Simulation summary

At the r2SCAN+rVV10 level, Tl2SrPuCl8 (P2/m) shows an effective hole mass along a direction tilted 3° from the normal to the b–c plane of 0.66 mₑ, a hole effective mass mh* at 3° from [001] of 1.3 mₑ and a b-axis hole mass mh,b of 1.7 mₑ.
According to r2SCAN+U, Mg2CoTa2O8 (C2/c) has a hole effective mass mh* at 2° from [001] of 4.3 mₑ and a b-axis hole mass mh,b of 4.8 mₑ.
At the DFT-r2SCAN level, CaMg3Si3O10 (P-1) shows a mh* at 4° from [1−11] of 5.6 mₑ and a mh* at 15° from [11−1] of 26 mₑ.
According to DFT-r2SCAN, Li4US4 (C2/m) has a b-axis hole mass mh,b of 0.67 mₑ.
At the DFT-r2SCAN level, LiRh(SO4)2 (C2/m) shows a b-axis hole mass mh,b of 1.6 mₑ and an a-axis hole mass mh,a of 32 mₑ.
According to r2SCAN+rVV10, RbInThBr6 (P-31c) has an in-plane (ab) hole effective mass of 23 mₑ.
According to DFT-r2SCAN, GaCmO3 (Pnma) has a b-axis hole mass mh,b of 5.6 mₑ, an a-axis hole mass mh,a of 6.7 mₑ and an effective mass of holes in the c direction of 8.1 mₑ.
At the r2SCAN+rVV10 level, C14H12ClCoN11 (P21) shows a hole effective mass mh* at 9° from [001] of 13 mₑ.
According to r2SCAN+rVV10, Na2CdSe2 (P3m1) has an in-plane (ab) hole effective mass of 1.9 mₑ and an effective mass of holes in the c direction of 0.50 mₑ.
At the r2SCAN+rVV10 level, ordered Rb2Se0.5S0.5 (P4/mmm) shows an in-plane (ab) hole effective mass of 5.1 mₑ and an effective mass of holes in the c direction of 5.0 mₑ.
At the DFT-r2SCAN level, Na2LiCuO2 (P42/mnm) shows an in-plane (ab) hole effective mass of 5.8 mₑ and an effective mass of holes in the c direction of 4.6 mₑ.
According to r2SCAN+U, RaY2CoO5 (Immm) has an a-axis hole mass mh,a of 2.3 mₑ, an effective mass of holes in the c direction of 11 mₑ and a b-axis hole mass mh,b of 20 mₑ.
At the DFT-r2SCAN level, Na5Co2S4Br (I4mm) shows an in-plane (ab) hole effective mass of 18 mₑ and an effective mass of holes in the c direction of 0.94 mₑ.
At the r2SCAN+rVV10 level, C5H12BrNO (P21/m) shows an effective mass of holes in the c direction of 2.9 mₑ, a b-axis hole mass mh,b of 10 mₑ and an effective hole mass mh along the reciprocal axis a* of 23 mₑ.
At the r2SCAN+rVV10 level, C3H9N3O3 (P-1) shows a mh* at 2° from [110] of 9.0 mₑ and a mh* at 3° from [1−10] of 16 mₑ.
According to DFT-r2SCAN, Sr3MgRu2O9 (P-3m1) has an in-plane (ab) hole effective mass of 2.6 mₑ and an effective mass of holes in the c direction of 4.3 mₑ.